rhombohedral As2 Pt1 Rb4 (space group R-3m), at a pressure of 6 GPa / r2SCAN / V/N: 31.8 Å³/atom